AgRhS2 (space group R-3m)
functional: SevenNet-l3i5 (machine-learned potential)
Hill shear modulus: 11.22 GPa
polycrystalline Young's modulus (Hill): 32.14 GPa
c11: 93.43 GPa
c12: 54.47 GPa
c13: 68.58 GPa
c33: 191.1 GPa

Al3As2Sb (space group P6_3mc)
functional: PET-OMat-S (machine-learned potential)
Hill shear modulus: 33.48 GPa
polycrystalline Young's modulus (Hill): 84.47 GPa
c11: 106.8 GPa
c12: 40.61 GPa
c13: 27.67 GPa
c33: 126.0 GPa

InGa4P4Sb (space group Cm)
functional: PET-OMAD-S (machine-learned potential)
Hill shear modulus: 36.44 GPa
polycrystalline Young's modulus (Hill): 92.84 GPa
highest phonon frequency at q = 0 for the cell used in the calculation: 360.3 cm^-1
mixing energy relative to In5P4Sb and Ga5P4Sb in the Cm structure: 6.854 meV atom⁻¹
Poisson's ratio from the Hill-averaged bulk and shear moduli: 0.274
empirical Vickers hardness estimate: 5.502 GPa

SrMg2SnSi (space group I4mm)
functional: DFT (PBEsol)
Hill shear modulus: 24.42 GPa
polycrystalline Young's modulus (Hill): 62.50 GPa
c11: 84.21 GPa
c12: 21.43 GPa
c13: 32.28 GPa
c33: 86.54 GPa

Mg2Hg4TeSe5 (space group Cm)
functional: PET-OMat-S (machine-learned potential)
Hill shear modulus: 14.11 GPa
polycrystalline Young's modulus (Hill): 37.92 GPa
highest phonon frequency at q = 0 for the cell used in the calculation: 270.7 cm^-1
mixing energy relative to MgHg2Te3 and MgHg2Se3 in the Imm2 structure: 12.39 meV atom⁻¹
Poisson's ratio from the Hill-averaged bulk and shear moduli: 0.344
v_L (polycrystal): 3.084 km s⁻¹

Sn2Sb2Te2Se3 (space group Cm)
functional: DFT (PBEsol)
Hill shear modulus: 20.08 GPa
polycrystalline Young's modulus (Hill): 51.25 GPa
Poisson's ratio from the Hill-averaged bulk and shear moduli: 0.276
v_L (polycrystal): 3.242 km s⁻¹
polycrystalline transverse sound velocity: 1.803 km s⁻¹
Debye temperature from elastic constants: 194.4 K

K2H2S (space group C2/c)
functional: PBEsol+SOC
Hill shear modulus: 8.99 GPa
polycrystalline Young's modulus (Hill): 23.48 GPa
Poisson's ratio from the Hill-averaged bulk and shear moduli: 0.306
v_L (polycrystal): 4.143 km s⁻¹
polycrystalline transverse sound velocity: 2.189 km s⁻¹

I8BrCl3 (space group P1)
functional: rVV10
Hill shear modulus: 4.09 GPa
polycrystalline Young's modulus (Hill): 11.13 GPa
highest phonon frequency at q = 0 for the cell used in the calculation: 227.9 cm^-1
mixing energy relative to I2Br and I2Cl in the C2 structure: 0.335 meV atom⁻¹
Poisson's ratio from the Hill-averaged bulk and shear moduli: 0.360